Computed values

cubic TlCl (thallium monochloride) [Fm-3m] / GGA-PBEsol / Poisson's ratio (Hill average): 0.349 / longitudinal speed of sound in a polycrystal: 2.334 km/s / transverse speed of sound in a polycrystal: 1.123 km/s / elastic Debye temperature: 118.6 K [experimental value: TlCl (CsCl type, Pm-3m): longitudinal speed of sound 2.276 km/s (300 K, Hill average from single-crystal constants, ultrasonic pulse), transverse speed of sound 1.159 km/s (298 K, Hill average from single-crystal constants, ultrasonic pulse); TlCl (Pm-3m): Poisson's ratio 0.33; TlCl (cubic, Pm-3m): Debye temperature 126 K (single crystal)]